Computed values

With r2SCAN molecular dynamics, we obtain for one impact of a neutral 50 eV Ne atom on fluorinated monoclinic HfO₂(-111) with 18.3 × 10¹⁴ F atoms/cm² (incident along the normal, aimed at a point 0.1 Å from the highest Hf atom, on a line that passes 0.54 Å from F 1.8 Å above the top and 0.10 Å from Hf at the top, slab at 0 K, depths below the host's highest atom, negative above it) (remark: one trajectory, not a mean) a projectile depth after 0.6 fs of -4.50 Å, a projectile depth after 3.6 fs of -3.85 Å, a projectile depth after 6.6 fs of -3.20 Å, a projectile depth after 10 fs of -2.58 Å, a projectile depth after 15.1 fs of -2.10 Å and a projectile depth after 20.7 fs of -1.73 Å.